crystal, space group, case, theory, remark, result, expt.
Ba4O3, R-3m, (0001) surface, r2SCAN, "on (0001), next to Ba", r²SCAN barrier height ΔE‡ for dissociating adsorbed NH3 0.66 eV; NH3 dissociated-state energy with the fragments next to each other (r2SCAN meta-GGA) -2.29 eV; TS energy for NH3 bond scission calculated with the r2SCAN meta-GGA -0.154 eV, -
(100) InAuBa2O4 surface, "P4/mmm, #123", -, r2SCAN+rVV10, -, ionisation energy I at the semilocal level 3.02 eV; EA (semi-local DFT) 1.06 eV, -
InMg7Ag16O32, "I-4, #82", -, r2SCAN, -, V/N 11.5 A^3/atom, -
antiperovskite Sc3InN, Pm-3m, -, r2SCAN, -, weighted surface energy of the Wulff shape 1.60 J/m2; surface area fraction of the dominant form on the equilibrium crystal shape 60 %; equilibrium crystal shape (ECS) flatness 1; elongation of the Wulff shape 1; sphericity of the equilibrium crystal shape 0.93; formation energy of a 5 nm nanoparticle -1.044 eV atom⁻¹, -
(10-17) Sc2AsS surface, "R-3m, #166", -, LDA, -, WF 3.82 eV, -
(11-20) ZnSiBiSb surface, "R3m, #160", -, r2SCAN+rVV10, -, WF 4.44 eV, -
Y3MnCo8, R3m, (10-11) surface, r2SCAN, -, E_surf 1.67 J/m2, -
PtCuAsSe2, "P2/c, #13", -, r2SCAN+rVV10, -, ρ_calc 7.68 g/cm³; signed distance to the hull of all other phases (positive above) 405 meV/atom; atomization energy per atom 3.74 eV atom⁻¹; DOS(E_F) 0.27 per eV per atom, -
Mn16O31Se, "Fmm2, #42", -, r2SCAN+U, the magnetic order is undecided, net magnetic moment μ 0.75 μB/atom, -
AuCdRbS2, "Pcca, #54", -, HSE06, -, calculated bandgap energy 2.97 eV, AuCdRbS2 (orthorhombic): band gap 2.81 eV
Hf2Sm2O7 pyrochlore, -, -, HSE06, 4f moments left out, net magnetic moment μ 0.00 μB/atom, -
Ti3MgO6, "R-3, #148", -, r2SCAN+U, -, E_f -3.12 eV atom⁻¹, -
TiHg7Ag16Si8O32, "P1, #1", -, r2SCAN, -, net magnetic moment μ 0.00 μB/atom, -
Ga2Cu4Ca, "I4/mmm, #139", -, r2SCAN, -, bulk elastic modulus 99 GPa, -
PbSBr, "C2/m, #12", -, r2SCAN+rVV10, -, bulk elastic modulus 38 GPa, -
SnPd4Sb, "Pnma, #62", -, r2SCAN, -, ρ_calc 10.74 g/cm³; signed distance to the hull of all other phases (positive above) 13 meV/atom; atomization energy per atom 4.18 eV atom⁻¹; DOS(E_F) 0.25 per eV per atom, -